Calculated properties

We ran r2SCAN+U on GeVO(PO4) (space group No. 2) and found that its volume is 12.5 Å^3/atom.
We ran HSE06 with spin-orbit coupling on CdGaBiSe (space group No. 186) and found that its HSE06 band gap including spin–orbit coupling is 0.00 eV and its E_inv (HSE06, negative for inverted bands) is -0.72 eV.
We ran r2SCAN+rVV10 on MgNiFeSnSe4 (space group Pmmn) and found that its volume is 21.7 Å^3/atom.
We ran r2SCAN on BiVO4 (space group No. 152) and found that its magnetic moment is 0.00 μ_B/atom.
We ran r2SCAN+U on TiRuIrO6 (space group P42nm) and found that its magnetic moment is 0.11 μ_B/atom.
When La2HfO2(AsO4)2 (space group No. 60) (no spin) is calculated with r2SCAN+rVV10, the E_f is -2.87 eV/atom.
When ZnScN (space group No. 129) is calculated with r2SCAN, the crystal density is 5.60 g cm⁻³, the energy relative to competing phases is 28 meV/atom, the E_coh per atom is 4.85 eV/atom and the total density of states (TDOS) at EF is 0.09 per eV per atom.
When the (210) surface of FeGa (space group Pnma) is calculated with r2SCAN, the vacuum work function is 4.42 eV.
When Ru2InSb5 (space group Pmn21) is calculated with r2SCAN+rVV10 (remark: the magnetic order is undecided), the maximum atomic magnetic moment μ_max is 0.36 μ_B, the μ_0M_s is 0.04 T, the magnitude of the spin polarization at the Fermi level is 78 % and the energy by which FM order is favored over the best competing order is 2 meV per magnetic atom.
When LiYZr2N4 (space group No. 166) is calculated with r2SCAN+rVV10, the crystal density is 5.59 g cm⁻³, the energy relative to competing phases is 45 meV/atom and the E_coh per atom is 6.42 eV/atom.
In experiments on BeP2 (phase not stated), the density is 2.49 g/cm³. When BeP2 (space group No. 122) is calculated with r2SCAN+rVV10, the crystal density is 2.29 g cm⁻³ and the E_coh per atom is 3.92 eV/atom.
We ran r2SCAN on Li2P4S11 (space group No. 5) and found that its magnetic moment is 0.00 μ_B/atom.
We ran r2SCAN on YZrO2N (space group No. 33) and found that its volume is 13.1 Å^3/atom.
We ran r2SCAN on SiAs2Se5 (space group No. 12) and found that its crystal density is 4.41 g cm⁻³, its energy relative to competing phases is 39 meV/atom and its E_coh per atom is 3.13 eV/atom.
When Cu2IrO4 (space group P2/m) is calculated with r2SCAN, the maximum atomic magnetic moment μ_max is 0.65 μ_B, the μ_0M_s is 0.13 T, the magnitude of the spin polarization at the Fermi level is 99 % and the energy by which FM order is favored over the best competing order is -15 meV per magnetic atom.
We ran the RPA on the rivals' mixture (on r2SCAN's orbitals) on Cu6InP3 (space group No. 160) and found that its energy above the mixture of competing phases (RPA) is 64 meV/atom.